At the DFT (PBEsol) level, In2AlN3 (P-3m1) shows a lattice parameter along the a axis of 3.147 angstrom, a cell length c of 15.59 angstrom, a mass per unit volume of 7.416 g/cm³ and a mean nearest-neighbor separation of 2.215 angstrom.
According to DFT (PBEsol), SnNb3Zr3Sb (R3, no. 146) has a lattice parameter along the a axis of 7.591 angstrom, a cell length c of 9.468 angstrom, a mass per unit volume of 8.358 g/cm³ and a mean nearest-neighbor separation of 2.770 angstrom.
At the DFT-LDA level, Nb3ZrHf2N6 (P3m1, no. 156) (-1% biaxial strain in the (0001) plane) shows a lattice parameter along the a axis of 3.101 angstrom, a cell length c of 15.43 angstrom, a mass per unit volume of 10.48 g/cm³, a mean nearest-neighbor separation of 2.194 angstrom, a min. Hf–1NN distance of 2.192 angstrom and a longest Hf bond length in the first coordination shell of 2.206 angstrom.
According to DFT (PBEsol), SnGe2C (R3m, no. 160) has a lattice parameter along the a axis of 3.772 angstrom, a cell length c of 18.78 angstrom, a mass per unit volume of 5.941 g/cm³ and a mean nearest-neighbor separation of 2.166 angstrom.
According to DFT (PBEsol), CrTiCN (R3m) (-2% biaxial strain in the (0001) plane) has a lattice parameter along the a axis of 2.900 angstrom, a cell length c of 14.34 angstrom, a mass per unit volume of 6.004 g/cm³, a mean nearest-neighbor separation of 2.026 angstrom, a min. N–1NN distance of 2.071 angstrom and a longest N bond length in the first coordination shell of 2.086 angstrom.
According to PBE+D3(BJ), AlB5N5P (Cm) has a lattice parameter along the a axis of 13.15 angstrom, a lattice parameter b of 2.506 angstrom, a mass per unit volume of 2.114 g/cm³, a mean nearest-neighbor separation of 1.520 angstrom, a conventional unit-cell parameter β of 123.3 ° and a min. N–1NN distance of 1.432 angstrom.
Experimentally, In2O3 (bcc, Ia-3) has a density of 7.18 g/cm³. At the DFT (PBE) level, Rh2O3(III)-type indium sesquioxide shows a lattice parameter along the a axis of 5.589 angstrom, a lattice parameter b of 5.779 angstrom, a cell length c of 16.17 angstrom, a mass per unit volume of 7.063 g/cm³, a mean nearest-neighbor separation of 2.156 angstrom and a min. O–1NN distance of 2.138 angstrom.
Measurements on Si3N4 (P31c) find a = 7.74, c = 5.61 Å (nierite (α), electron diffraction) and a density of 3.18 g/cm³ (α, x-ray diffraction). According to DFT (PBEsol), α-trisilicon tetranitride (P31c, no. 159) has a lattice parameter along the a axis of 7.774 angstrom, a cell length c of 5.635 angstrom, a mass per unit volume of 3.160 g/cm³ and a mean nearest-neighbor separation of 1.732 angstrom.
At the rVV10 level, PtHfSe2Te2 (P2/m, no. 10) shows a lattice parameter along the a axis of 6.506 angstrom, a lattice parameter b of 3.897 angstrom, a cell length c of 6.869 angstrom, a mass per unit volume of 7.952 g/cm³, a mean nearest-neighbor separation of 2.687 angstrom and a conventional unit-cell parameter β of 109.4 °.
As measured, TlO4Cl (F-43m) has a = 7.7 Å (cubic KClO4 type, form stable above 266 C). As measured, TlO4Cl (rhombic, Pnma) has a density of 4.959 g/cm³ (298 K). At the DFT (PBE) level, TlO4Cl (F-43m, no. 216) shows a lattice parameter along the a axis of 7.784 angstrom, a mass per unit volume of 4.278 g/cm³ and a mean nearest-neighbor separation of 1.768 angstrom.
At the DFT (PBEsol) level, Zn2Cd3S3Se2 (R3m, no. 160) (-4.5% uniaxial strain along [1-100]) shows a lattice parameter along the a axis of 3.953 angstrom, a cell length c of 50.36 angstrom, a mass per unit volume of 5.113 g/cm³, a mean nearest-neighbor separation of 2.412 angstrom, a min. Se–1NN distance of 2.439 angstrom and a longest Se bond length in the first coordination shell of 2.623 angstrom.
According to DFT (PBE), SmFe4Ge2 (Pnnm) has a lattice parameter along the a axis of 6.662 angstrom, a lattice parameter b of 7.787 angstrom and a cell length c of 4.100 angstrom.